| formula | case | theory | remark | most negative segregation energy among the sites, from the most stable site in bulk Cu (negative = attractive) [eV] |
|---|---|---|---|---|
| H-decorated Σ11 (332)[1-10] STGB of FCC Cu | 0.83 solute atoms per nm² | DFT (r2SCAN) | this method missed its lab check | -0.18 |